* LaMg4Ni2 (I4/mmm): DFT-r2SCAN density 4.35 g/cm³, energy above competing phases 290 meV/atom, cohesive energy 2.75 eV/atom, states at Fermi level 0.76 per eV per atom